Calculated properties

Within harmonic transition-state theory on r²SCAN+rVV10//rev-vdW-DF2, CH3N(CH3)CH2C(CH3)(O)O* → CH3N(CH3)CHC(CH3)(O)O* + H* on Cu(111) (remark: the same calculation in rev-vdW-DF2 missed its lab check on barriers) is found to have a log10 of the forward rate constant in s⁻¹ (200 °C) of 4.5, a log10 of the forward rate constant in s⁻¹ (300 °C) of 6.3, a log10 of the forward rate constant in s⁻¹ (400 °C) of 7.5 and a log10 of the backward rate constant in s⁻¹ (300 °C, per site at unit coverages) of 10.4. Within harmonic transition-state theory on r²SCAN+rVV10//rev-vdW-DF2, CH2CCH* → CHCCH* + H* on Ru(10-11) (remark: the same calculation in rev-vdW-DF2 missed its lab check on barriers) is found to have a log10 of the forward rate constant in s⁻¹ (200 °C) of 10.2, a log10 of the forward rate constant in s⁻¹ (300 °C) of 10.7, a log10 of the forward rate constant in s⁻¹ (400 °C) of 11.1 and a log10 of the backward rate constant in s⁻¹ (300 °C, per site at unit coverages) of 5.1. the dissociation of MoOBr2* into MoBr2* and O* on Si-terminated hexagonal MoSi2(10-11) was studied in harmonic transition-state theory on optB88-vdW//rev-vdW-DF2 (remark: the same calculation in rev-vdW-DF2 missed its lab check on barriers), where its log10 of the forward rate constant in s⁻¹ (200 °C) equals -0.1, its log10 of the forward rate constant in s⁻¹ (300 °C) equals 2.2, its log10 of the forward rate constant in s⁻¹ (400 °C) equals 3.8 and its log10 of the backward rate constant in s⁻¹ (300 °C, per site at unit coverages) equals 5.6. Within harmonic transition-state theory on optB88-vdW//rev-vdW-DF2, the reaction TiCpCl* → Ti(Cp)* + Cl* on Si-terminated C54-TiSi2(111) (remark: the same calculation in rev-vdW-DF2 missed its lab check on barriers) is found to have a log10 of the forward rate constant in s⁻¹ (200 °C) of 10.1, a log10 of the forward rate constant in s⁻¹ (300 °C) of 10.6, a log10 of the forward rate constant in s⁻¹ (400 °C) of 10.9 and a log10 of the backward rate constant in s⁻¹ (300 °C, per site at unit coverages) of 9.2. the CoSi(100) surface reaction SiI2N(C(CH3)(NCH(CH3)2))(CH(CH3)2) → iPr-amd + SiI2 (Co/Si termination, all species adsorbed) (iPr-amd: N,N'-diisopropylacetamidinate) was studied in harmonic transition-state theory on RPBE//rev-vdW-DF2 (remark: the barrier may be too low, as DFT didn't follow the whole path), where its log10 of the forward rate constant in s⁻¹ (200 °C) equals 10.4, its log10 of the forward rate constant in s⁻¹ (300 °C) equals 10.9, its log10 of the forward rate constant in s⁻¹ (400 °C) equals 11.2 and its log10 of the backward rate constant in s⁻¹ (300 °C, per site at unit coverages) equals -2.8. Within harmonic transition-state theory on optB88-vdW//rev-vdW-DF2, the Mo(110) surface reaction step Al(CH3)2(s) + MoOF4(s) → Al(CH3)2F(s) + MoOF3(s), with (s) denoting an adsorbed surface species (remark: the same calculation in rev-vdW-DF2 missed its lab check on barriers; only an estimate, as no saddle converged) is found to have a log10 of the forward rate constant in s⁻¹ (200 °C, per site at unit coverages) of 12.0, a log10 of the forward rate constant in s⁻¹ (300 °C, per site at unit coverages) of 12.1 and a log10 of the forward rate constant in s⁻¹ (400 °C, per site at unit coverages) of 12.2. Within harmonic transition-state theory on rev-vdW-DF2, the reaction W((CH3)3CN)* → W(CH3C(CH2)(CH3)N)* + H* on W(110) (remark: this method missed its lab check on barriers; a bond is so stretched that an adsorbate may be little more than its pieces; a ligand is bound by another atom than usual; the barrier may be far too high, as the path may not begin at the reactant's lowest pose) is found to have a log10 of the forward rate constant in s⁻¹ (200 °C) of 0.8, a log10 of the forward rate constant in s⁻¹ (300 °C) of 3.0 and a log10 of the forward rate constant in s⁻¹ (400 °C) of 4.5. Within harmonic transition-state theory on RPBE//rev-vdW-DF2, the reaction CH3N(CH2)CH2CN(CH3)CH3* → CH3N(CH)CH2CN(CH3)CH3* + H* on Co(0001) is found to have a log10 of the forward rate constant in s⁻¹ (200 °C) of 9.8, a log10 of the forward rate constant in s⁻¹ (300 °C) of 10.3, a log10 of the forward rate constant in s⁻¹ (400 °C) of 10.7 and a log10 of the backward rate constant in s⁻¹ (300 °C, per site at unit coverages) of 8.5. Within harmonic transition-state theory on rev-vdW-DF2, CF3C(O)CC(CF3)O* → CF2C(O)CC(CF3)O* + F* on Rh(211) (remark: this method missed its lab check on barriers) is found to have a log10 of the forward rate constant in s⁻¹ (200 °C) of 4.7, a log10 of the forward rate constant in s⁻¹ (300 °C) of 6.2, a log10 of the forward rate constant in s⁻¹ (400 °C) of 7.3 and a log10 of the backward rate constant in s⁻¹ (300 °C, per site at unit coverages) of -2.5. Within harmonic transition-state theory on r²SCAN+rVV10//rev-vdW-DF2, iodine transfer from adsorbed SiI2N(C(CH3)(NCH3))(CH3) to the Si-terminated (111) face of NiSi2 (forming SiIN(C(CH3)(NCH3))(CH3)* + I*) (remark: the same calculation in rev-vdW-DF2 missed its lab check on barriers; no saddle was found on the path) is found to have a log10 of the forward rate constant in s⁻¹ (200 °C) of 13.0, a log10 of the forward rate constant in s⁻¹ (300 °C) of 13.1, a log10 of the forward rate constant in s⁻¹ (400 °C) of 13.1 and a log10 of the backward rate constant in s⁻¹ (300 °C, per site at unit coverages) of 8.2. the elementary step CHNH* → CH* + NH* on Si-terminated IrSi(011) (b < a < c setting) was studied in harmonic transition-state theory on rev-vdW-DF2 (remark: this method missed its lab check on barriers), where its log10 of the forward rate constant in s⁻¹ (200 °C) equals -4.6, its log10 of the forward rate constant in s⁻¹ (300 °C) equals -1.5, its log10 of the forward rate constant in s⁻¹ (400 °C) equals 0.6 and its log10 of the backward rate constant in s⁻¹ (300 °C, per site at unit coverages) equals 10.9. the decomposition of adsorbed SiIOCH(CH2N(CH3)2)(CH3) to adsorbed SiOCH(CH2N(CH3)2)(CH3) and adsorbed I over the Ni/Si-terminated (111) surface of NiSi was studied in harmonic transition-state theory on RPBE//rev-vdW-DF2, where its log10 of the forward rate constant in s⁻¹ (200 °C) equals 11.8, its log10 of the forward rate constant in s⁻¹ (300 °C) equals 11.9, its log10 of the forward rate constant in s⁻¹ (400 °C) equals 12.0 and its log10 of the backward rate constant in s⁻¹ (300 °C, per site at unit coverages) equals 1.9. Within harmonic transition-state theory on rev-vdW-DF2, the reaction Ta(CH3O)3* → Ta(CH3O)2* + CH3O* on Al-terminated Al3Ta(110) (remark: this method missed its lab check on barriers) is found to have a log10 of the forward rate constant in s⁻¹ (200 °C) of 5.7, a log10 of the forward rate constant in s⁻¹ (300 °C) of 7.1, a log10 of the forward rate constant in s⁻¹ (400 °C) of 8.0 and a log10 of the backward rate constant in s⁻¹ (300 °C, per site at unit coverages) of 8.7. Within harmonic transition-state theory on RPBE//rev-vdW-DF2, CHOH* → CH* + OH* on Ru/Si-terminated RuSi(110) with the CsCl structure is found to have a log10 of the forward rate constant in s⁻¹ (200 °C) of 2.9, a log10 of the forward rate constant in s⁻¹ (300 °C) of 4.5, a log10 of the forward rate constant in s⁻¹ (400 °C) of 5.7 and a log10 of the backward rate constant in s⁻¹ (300 °C, per site at unit coverages) of 1.0. hydrogen transfer from cyclo[CH2CH2CH2CHCH]* to the Sc/Si-terminated ScSi(010) surface (forming cyclo[CH2CH2CHCHCH]* + H*, axes c < a < b) was studied in harmonic transition-state theory on RPBE//rev-vdW-DF2 (remark: the program warned about an electronic state), where its log10 of the forward rate constant in s⁻¹ (200 °C) equals 5.7, its log10 of the forward rate constant in s⁻¹ (300 °C) equals 6.9, its log10 of the forward rate constant in s⁻¹ (400 °C) equals 7.9, its log10 of the backward rate constant in s⁻¹ (300 °C, per site at unit coverages) equals 3.6 and its log10 of the reaction probability per collision from the gas (300 °C) equals -10.8. Within harmonic transition-state theory on optB88-vdW//rev-vdW-DF2, the reaction SiF3I* → SiF3* + I* on Si-terminated tetragonal WSi2(112) (remark: the same calculation in rev-vdW-DF2 missed its lab check on barriers) is found to have a log10 of the forward rate constant in s⁻¹ (200 °C) of 9.6, a log10 of the forward rate constant in s⁻¹ (300 °C) of 10.1, a log10 of the forward rate constant in s⁻¹ (400 °C) of 10.4, a log10 of the backward rate constant in s⁻¹ (300 °C, per site at unit coverages) of -2.8 and a log10 of the reaction probability per collision from the gas (300 °C) of -2.5. the surface reaction Ni(TMEDA)Cl2(ads) + AlCl2(ads) → Ni(TMEDA)Cl(ads) + AlCl3(ads) on NiAl(110) with Al/Ni termination (tmeda: tetramethylethylenediamine) was studied in harmonic transition-state theory on r²SCAN+rVV10//rev-vdW-DF2 (remark: the same calculation in rev-vdW-DF2 missed its lab check on barriers; the saddle is only one stage's, and another may be higher; a lower minimum lies just before the saddle; DFT didn't follow the whole path), where its log10 of the forward rate constant in s⁻¹ (200 °C, per site at unit coverages) equals 7.7, its log10 of the forward rate constant in s⁻¹ (300 °C, per site at unit coverages) equals 8.5 and its log10 of the forward rate constant in s⁻¹ (400 °C, per site at unit coverages) equals 9.0. Within harmonic transition-state theory on optB88-vdW//rev-vdW-DF2, loss of one H atom from adsorbed COOH to the surface, forming CO2* and H*, on Al-terminated RuAl(100) (remark: the same calculation in rev-vdW-DF2 missed its lab check on barriers) is found to have a log10 of the forward rate constant in s⁻¹ (200 °C) of -0.9, a log10 of the forward rate constant in s⁻¹ (300 °C) of 1.4, a log10 of the forward rate constant in s⁻¹ (400 °C) of 3.1 and a log10 of the backward rate constant in s⁻¹ (300 °C, per site at unit coverages) of -5.4. Within harmonic transition-state theory on optB88-vdW//rev-vdW-DF2, the RhCl(PF3)2 + H → Rh(PF3)2 + HCl reaction with all species adsorbed on Al/Rh-terminated RhAl(110) (remark: the same calculation in rev-vdW-DF2 missed its lab check on barriers; only an estimate, as no saddle converged) is found to have a log10 of the forward rate constant in s⁻¹ (200 °C, per site at unit coverages) of 7.9, a log10 of the forward rate constant in s⁻¹ (300 °C, per site at unit coverages) of 9.0, a log10 of the forward rate constant in s⁻¹ (400 °C, per site at unit coverages) of 9.7 and a log10 of the backward rate constant in s⁻¹ (300 °C, per site at unit coverages) of 12.9. Within harmonic transition-state theory on rev-vdW-DF2, the reaction Al(Me-amd)I2* → Al(Me-amd)I* + I* on Al-terminated θ-CuAl2(001) (Me-amd: N,N'-dimethylacetamidinate) (remark: this method missed its lab check on barriers) is found to have a log10 of the forward rate constant in s⁻¹ (200 °C) of 11.2, a log10 of the forward rate constant in s⁻¹ (300 °C) of 11.5, a log10 of the forward rate constant in s⁻¹ (400 °C) of 11.6, a log10 of the backward rate constant in s⁻¹ (300 °C, per site at unit coverages) of 10.7 and a log10 of the reaction probability per collision from the gas (300 °C) of 0.0. H elimination from cyclo[CH2CH2CH2CH2CH2CH2CH2CH2]* to give cyclo[CH2CH2CH2CH2CH2CH2CH2CH]* + H* on the Si-terminated (011) face of PtSi (b < a < c) was studied in harmonic transition-state theory on rev-vdW-DF2 (remark: this method missed its lab check on barriers), where its log10 of the forward rate constant in s⁻¹ (200 °C) equals 0.9, its log10 of the forward rate constant in s⁻¹ (300 °C) equals 2.9, its log10 of the forward rate constant in s⁻¹ (400 °C) equals 4.3, its log10 of the backward rate constant in s⁻¹ (300 °C, per site at unit coverages) equals -5.4 and its log10 of the reaction probability per collision from the gas (300 °C) equals -8.8. Within harmonic transition-state theory on optB88-vdW//rev-vdW-DF2, CH3CH(CH2)NC(CH3)NCH(CH3)CH3(ads) → CH3CH(CH)NC(CH3)NCH(CH3)CH3(ads) + H(ads) on CoAl(110) with mixed Al/Co termination (remark: the same calculation in rev-vdW-DF2 missed its lab check on barriers; the program warned about an electronic state) is found to have a log10 of the forward rate constant in s⁻¹ (200 °C) of 9.9, a log10 of the forward rate constant in s⁻¹ (300 °C) of 10.5, a log10 of the forward rate constant in s⁻¹ (400 °C) of 10.9 and a log10 of the backward rate constant in s⁻¹ (300 °C, per site at unit coverages) of 7.8. loss of one Cl atom from adsorbed SiHCl to the surface, forming SiH* and Cl*, on Si-terminated Mo3Si(110) was studied in harmonic transition-state theory on RPBE//rev-vdW-DF2, where its log10 of the forward rate constant in s⁻¹ (200 °C) equals 6.1, its log10 of the forward rate constant in s⁻¹ (300 °C) equals 7.3, its log10 of the forward rate constant in s⁻¹ (400 °C) equals 8.1 and its log10 of the backward rate constant in s⁻¹ (300 °C, per site at unit coverages) equals 9.1. the reaction SiH3F* → SiH3* + F* on Ir(211) was studied in harmonic transition-state theory on r²SCAN+rVV10//rev-vdW-DF2 (remark: the same calculation in rev-vdW-DF2 missed its lab check on barriers; the path may rise further; it probably has a faster way to split; only an estimate, as no saddle converged; a reactant or product has no intact minimum; further bonds break past the saddle), where its log10 of the forward rate constant in s⁻¹ (200 °C) equals 10.2, its log10 of the forward rate constant in s⁻¹ (300 °C) equals 10.4, its log10 of the forward rate constant in s⁻¹ (400 °C) equals 10.5 and its log10 of the reaction probability per collision from the gas (300 °C) equals -0.6.